crystal	space group	functional	net magnetic moment [μB per atom]
ScGaAl2O6	P21/m	r2SCAN	0.00
CuS3V	Pnma	r2SCAN	0.00